Calculations on LaAgO2 in P-6m2 (-1.5% biaxial strain in the (0001) plane) with PW91 yield a D(EF) of 0.038 states/eV per atom.
With PBE, we obtain for ZrPbS in P4/nmm (pressure: 1 GPa) (remark: doubtful) a D(EF) of 0.377 states/eV per atom.
Calculations on CrReO6 in P4/mmm with PBEsol yield a D(EF) of 0.304 states/eV per atom.
Calculations on WTiCN in P-3m1 (biaxially strained by +0.75% in the (0001) plane) with PBE yield a D(EF) of 0.683 states/eV per atom.
Calculations on TiWAl in P-6m2 (pressure: 2.5 GPa) with PBE yield a D(EF) of 0.448 states/eV per atom and a mean Fermi velocity ⟨vF⟩ of 5.023 10⁵ m/s.
Calculations on MgAg2In in Fm-3m with PBEsol yield a D(EF) of 0.201 states/eV per atom and a mean Fermi velocity ⟨vF⟩ of 14.32 10⁵ m/s.
With rVV10, we obtain for Zn2AsI in P-6m2 (pressure: 0.5 GPa) a D(EF) of 0.225 states/eV per atom and a mean Fermi velocity ⟨vF⟩ of 5.334 10⁵ m/s.
With PBEsol, we obtain for ScAg4 in I4/m a D(EF) of 0.358 states/eV per atom.
Calculations on HfFeSe in F-43m (-1.2% strain applied along the [111] axis) with LDA yield a D(EF) of 0.101 states/eV per atom.
With AM05, we obtain for Ba2NbZrO6 in P4/mmm a D(EF) of 0.215 states/eV per atom.
Calculations on Pt3Cd4 in C2/m with r2SCAN yield a D(EF) of 0.387 states/eV per atom.
With LDA, we obtain for AuSbS2 in C2/m (pressure: 0.5 GPa) a D(EF) of 0.233 states/eV per atom and a mean Fermi velocity ⟨vF⟩ of 8.299 10⁵ m/s.